Formula; Symmetry; Case; Theory; Remark; Result
cubic Cs2KTiF6; Fm-3m; -2.25% (111) biaxial strain, out-of-plane dimension fixed; DFT (PBEsol); doubtful: the cells may be in different spin or electronic states, so their differences needn't come from the stated change; "density of states N(E) averaged over approximately EF ± 0.2 eV 0.726 states/eV per atom; E(ε) − E(0) 5.538 meV per atom"
RbGeBi; P63mc; +5.4% shear strain between [1-100] and [0001]; r2SCAN meta-GGA; -; "E(ε) − E(0) 4.576 meV per atom; shear stress τ 0.726 GPa"